DFT results

crystal & case & method & remark & (+4/+3) charge transition level above the a-InGa$_3$Zn$_2$O$_8$ VBM [eV] \\
\hline
oxygen vacancy with incorporated sulfur near the interface between amorphous HfO$_2$ and the amorphous InGa$_3$Zn$_2$O$_8$ beneath it & 0.7 Å into the amorphous InGa3Zn2O8 from interface 1 & HISS & one site in one model; a metastable level in HSE06; the glass itself may hold the carrier; includes a wider rearrangement of the stack; its depth differs with its charge; the same calculation in HSE06 missed its lab check & 3.26 \\